orthorhombic ordered Ga<sub>0.5</sub>Al<sub>0.5</sub>As<sub>0.5</sub>P<sub>0.5</sub> (space group I2<sub>1</sub>2<sub>1</sub>2<sub>1</sub>), (012) surface plane by r2SCAN+rVV10 => surface formation energy 1.01 J/m2